Calculated properties

Crystal  Symmetry  Functional  Remark  Hole mass (harmonic mean over directions) [m_e]
BaSrHf3O8  Cm  PBEsol  doubtful  3.329
Th4N4BrCl3  I4mm  LAK  -  1.170
strontium zirconium lead oxide SrZrPbO5  P-1, triclinic  r²SCAN  doubtful  2.945
indium gallium arsenide InGa4As5  Imm2, orthorhombic  r2SCAN+D3(BJ)-ATM  -  0.115